Computed values

YSc2Al (P4/mmm)
functional: HSEsol
electronic density of states near the Fermi level (within about 0.4 eV): 1.020 states/eV per atom